ordered MgS0.8Te0.2 in I-4 was studied in DFT-LDA, where its heat of formation equals -1.42 eV per atom. Within BEEF-vdW, In2AsSb in Aem2 (remark: doubtful: it includes the strain energy of another functional's geometry) is found to have a heat of formation of -0.14 eV per atom.